First-principles data

crystal & symmetry & theory & result \\
\hline
Ce2Co15Ga2 intermetallic & R-3m, rhombohedral & r2SCAN & saturation magnetic polarisation Js 1.04 T; Fermi-level spin polarization -55 % \\
PaTiBr6 & C2/m & r²SCAN+U+rVV10 & saturation magnetic polarisation Js 0.14 T \\
rubidium iron chromium sulfide RbFeCrS3 & P21/m, monoclinic & r2SCAN & saturation magnetic polarisation Js 0.088 T; Fermi-level spin polarization -100 % \\
actinium manganese platinum oxide AcMnPtO6 & P312, trigonal & r2SCAN & saturation magnetic polarisation Js 0.19 T; Fermi-level spin polarization 100 % \\
Na6CuF8 & I4/mmm & r2SCAN & saturation magnetic polarisation Js 0.061 T \\
CrRhIr3 intermetallic & Cm, monoclinic & r2SCAN & saturation magnetic polarisation Js 0.020 T; Fermi-level spin polarization 3 % \\
cerium hafnium oxide Ce5Hf2O12 & C2/m, monoclinic & r²SCAN+U & saturation magnetic polarisation Js 0.16 T; Fermi-level spin polarization 100 % \\
nickel aluminum phosphide Ni14AlP & P4/mmm, tetragonal & r2SCAN & saturation magnetic polarisation Js 0.53 T; Fermi-level spin polarization -74 % \\